{"compound": "D022 NbPd3", "space_group": "I4/mmm", "system": "biaxially strained by -1.5% in the (110) plane", "method": "r2SCAN", "perpendicular strain ε_⊥ along the (110) normal [%]": 1.326}
{"compound": "C38-type MnAlGe", "system": "biaxially strained by +2% in the (110) plane", "method": "r2SCAN", "perpendicular strain ε_⊥ along the (110) normal [%]": -0.625}